Calculated properties

formula & symmetry & method & remark & formation energy [eV atom⁻¹] \\
\hline
TiV$_{3}$C$_{4}$ & Pm$\bar{3}$m, no. 221 & HSE & doubtful: it includes the strain energy of another functional's geometry & -0.66 \\
PtCu$_{2}$ & P$\bar{6}$2m, no. 189 & MACE-MPA-0 (machine-learned potential) & - & -0.07 \\
CeScSi & I4/mmm, no. 139 & TM & doubtful: it includes the strain energy of another functional's geometry & -0.58 \\
CsK3Au2BiSb & Pm & GGA-PBEsol & - & -0.43 \\
SrAuCuSi$_{2}$ & I$\bar{4}$m2, no. 119 & r²SCAN+SOC & - & -0.47 \\
Ba$_{2}$AuSb & P4/mmm, no. 123 & GGA-PBEsol & - & -0.83 \\
Ca$_{3}$S$_{2}$BrCl & Cm, no. 8 & r²SCAN-L & doubtful: it includes the strain energy of another functional's geometry & -2.37 \\
BeMn$_{4}$Se$_{2}$Te$_{3}$ & Cm, no. 8 & GGA-PBEsol & not the ground state & -0.06 \\